DFT results

| Compound | System | Functional | Remark | Lowest-formation-energy charge state across the whole amorphous InGaZn4O7 band gap [e] |
|---|---|---|---|---|
| W on Zn's site near the interface of amorphous HfO2 on amorphous InGaZn4O7 | 0.3 Å into the amorphous HfO2 from interface 1 | DFT-r2SCAN | one site in one model; shallow levels aren't counted; includes a wider rearrangement of the stack | 4 |